First-principles data

Crystal	Symmetry	System	Functional	Remark	Result
alpha-Ga₂O₃	-	electrons as charge carriers	HSE06 + SOC	-	Seebeck coefficient (1e+18 cm⁻³ doping, 900 K) -464 μV K⁻¹; Seebeck coefficient (1e+19 cm⁻³ doping, 900 K) -270 μV K⁻¹; Seebeck coefficient (1e+20 cm⁻³ doping, 900 K) -104 μV K⁻¹
monoclinic BaZrGe₂O₇	C2	holes	HSE06 + SOC	-	Seebeck coefficient (1e+18 cm⁻³ doping, 900 K) 818 μV K⁻¹; Seebeck coefficient (1e+19 cm⁻³ doping, 900 K) 619 μV K⁻¹; Seebeck coefficient (1e+20 cm⁻³ doping, 900 K) 421 μV K⁻¹; Seebeck coefficient (1e+21 cm⁻³ doping, 900 K) 226 μV K⁻¹
PdP2O6	C2/c	holes	r2SCAN + SOC	The holes are so heavy that they may hop rather than move in bands, which the calculation assumes	Seebeck coefficient (1e+18 cm⁻³ doping, 900 K) 842 μV K⁻¹; Seebeck coefficient (1e+19 cm⁻³ doping, 900 K) 644 μV K⁻¹; Seebeck coefficient (1e+20 cm⁻³ doping, 900 K) 445 μV K⁻¹; Seebeck coefficient (1e+21 cm⁻³ doping, 900 K) 243 μV K⁻¹
monoclinic TaS₅	P2₁/m	holes	r2SCAN + SOC	The undoped crystal's own electrons and holes change the coefficient by 10 μV/K or more up to 10²¹ per cm³ at 300 K, up to 10²¹ at 600 K and up to 10²¹ at 900 K, and the second set's often at heavier doping and lower temperature too. Those values, of which some even have their sign reversed, hang on the overlap, and on giving electrons and holes the same relaxation time. r2SCAN can close a real gap. HSE06 gives these bands no gap	Seebeck coefficient (1e+18 cm⁻³ doping, 900 K) -15 μV K⁻¹; Seebeck coefficient (1e+19 cm⁻³ doping, 900 K) -15 μV K⁻¹; Seebeck coefficient (1e+20 cm⁻³ doping, 900 K) -16 μV K⁻¹; Seebeck coefficient (1e+21 cm⁻³ doping, 900 K) -20 μV K⁻¹
orthorhombic SrBiO₂Cl	Cmcm	electrons as charge carriers	r2SCAN + SOC	-	Seebeck coefficient (1e+18 cm⁻³ doping, 900 K) -736 μV K⁻¹; Seebeck coefficient (1e+19 cm⁻³ doping, 900 K) -538 μV K⁻¹; Seebeck coefficient (1e+20 cm⁻³ doping, 900 K) -339 μV K⁻¹; Seebeck coefficient (1e+21 cm⁻³ doping, 900 K) -142 μV K⁻¹
hexagonal In₂TeSe	P6̄m2	electrons as charge carriers	HSE06 + SOC	-	Seebeck coefficient (1e+18 cm⁻³ doping, 900 K) -313 μV K⁻¹; Seebeck coefficient (1e+19 cm⁻³ doping, 900 K) -188 μV K⁻¹; Seebeck coefficient (1e+20 cm⁻³ doping, 900 K) -74 μV K⁻¹
ZnSn2O5	Cmcm	holes	HSE06 + SOC	-	Seebeck coefficient (1e+18 cm⁻³ doping, 900 K) 782 μV K⁻¹; Seebeck coefficient (1e+19 cm⁻³ doping, 900 K) 584 μV K⁻¹; Seebeck coefficient (1e+20 cm⁻³ doping, 900 K) 385 μV K⁻¹; Seebeck coefficient (1e+21 cm⁻³ doping, 900 K) 185 μV K⁻¹
LiY3Si2O8F2	C2/c	electrons	HSE06 + SOC	-	Seebeck coefficient (1e+18 cm⁻³ doping, 900 K) -616 μV K⁻¹; Seebeck coefficient (1e+19 cm⁻³ doping, 900 K) -419 μV K⁻¹; Seebeck coefficient (1e+20 cm⁻³ doping, 900 K) -229 μV K⁻¹; Seebeck coefficient (1e+21 cm⁻³ doping, 900 K) -83 μV K⁻¹